Computed values

| Crystal | Space group | System | Functional | Result |
|---|---|---|---|---|
| HfPbO3 | Ima2 | V_Pb^{0}, supercell size: 30 atoms | DD-RSH-CAM | calculated HOMO-LUMO gap 2.729 eV |
| Au2PtIrBa6 | R3 | - | PBEsol | C33 37.22 GPa; C44 13.59 GPa; VRH Poisson's ratio 0.344 |
| In2VZr3C2 | P3m1 | - | r2SCAN | density of states within about 0.2 eV of the Fermi energy 0.377 states/eV per atom |
| NiMoB2 | P2_1/m | (010) facet, 4.5 Å thick layer | PBEsol | surface energy σ 3.49 J/m2 |